Calculated properties

Q: What does r2SCAN give for an O vacancy defect near the interface of an amorphous Al2O3 film with a β-Ga2O3(-201) substrate (1.1 Å into the β-Ga2O3 from interface 1) (remark: one site in one model; the same calculation in HSE06 missed its lab check)?
A: The ε(+2/0) above the β-Ga2O3 valence band maximum is 1.44 eV.